First-principles data

r2SCAN+rVV10 run on 4H-SiC(0001) with one Si–H bond at every outermost Si atom, band of the symmetric C-H stretch of CH3 bonded to Si (3 modes per cell) at the reacting site after the step Si-H* + SiMe3(NMe2) → Si-SiMe3* + HNMe2, slab model with a cell area of 1.0 nm² (remark: the product may have lower forms) finished: mean bond distance of the stretching bonds = 1.095 Å, Cartesian IFC between the bonded atoms in the bond direction = 29.9 eV/Å²
r2SCAN+rVV10 run on clean Si(001)-2×1, band of the symmetric Si-H stretch of SiH2 bonded to two Ge (one mode per cell) at the reacting site after the step SiH2(g) → SiH2* (at neighbouring atoms of two dimers in one row (bare Ge and bare Ge)), 2.4 nm² cell (remark: the product may have lower forms) finished: mean bond distance of the stretching bonds = 1.491 Å, Cartesian IFC between the bonded atoms in the bond direction = 16.3 eV/Å²
rev-vdW-DF2 run on Si₀.₅Ge₀.₅(100)-(2×1):Cl (one Cl bonded to each dimer atom), band of the Ge-Cl stretch of Cl bonded to Ge (4 modes per cell), slab model with a cell area of 1.2 nm² (remark: one random arrangement of the alloy) finished: mean bond distance of the stretching bonds = 2.182 Å
r2SCAN+rVV10 run on NH₂/NH-terminated β-Si₃N₄(0001) (6.0 NH₂ nm⁻², 6.0 NH nm⁻²), band of the antisymmetric Si-N stretch of NH bonded to two Si (one mode per cell) at the reacting site after the step N-H* + SiH2I2 → N-SiH2I* + HI, slab model with a cell area of 1.5 nm² (remark: the product may have lower forms) finished: mean bond distance of the stretching bonds = 1.698 Å, Cartesian IFC between the bonded atoms in the bond direction = 23.0 eV/Å², relative weight of the specified vibration in the band = 67 %
PBEsol run on a-SiO₂ with 4.1 surface OH sites per nm², band of the Si-O stretch of O bonded to Hf and Si (mixed with the antisymmetric Hf-O stretch of O bonded to Hf and Si; the 3rd highest in wavenumber of 3 such; one mode per cell) at the reacting site after the step O-H* + (O)2HfCl2* → (O)3HfCl* + HCl (earlier: HfCl4 binds at O-H and loses Cl as HCl, then the grafted group loses Cl as HCl to another O-H), slab model with a cell area of 1.5 nm² (remark: one small patch, and a learned potential made the glass; the product may have lower forms) finished: mean bond distance of the stretching bonds = 1.636 Å
PBEsol run on pristine (0001) facet of alpha-Al₂O₃, band of the symmetric C-H stretch of CH3 bonded to Si (3 modes per cell) at the reacting site after the step SiMe3(NMe2) → SiMe3* + NMe2*, slab model with a cell area of 1.4 nm² (remark: the product may have lower forms) finished: mean bond distance of the stretching bonds = 1.104 Å
PBEsol run on hydroxylated monoclinic HfO2(-111), with 2.3 terminal OH and 2.3 bridging OH per nm², band of the O-H stretch of hydrogen-bonded OH bonded to two Hf (the higher in wavenumber of 2 such; one mode per cell) at the reacting site after the step O-H* + HfI4 → O-HfI3* + HI, 1.3 nm² cell (remark: the product may have lower forms) finished: mean bond distance of the stretching bonds = 1.007 Å
PBEsol run on fluorinated wurtzite ZnO(10-10), with 11.9 F per nm², band of the antisymmetric Zn-F stretch of F bonded to three Zn (mixed with the skeletal bend at Zn bonded to four F and O; skeletal bend at Zn bonded to two F and two O; 12 modes per cell), slab model with a cell area of 1.3 nm² finished: mean bond distance of the stretching bonds = 2.018 Å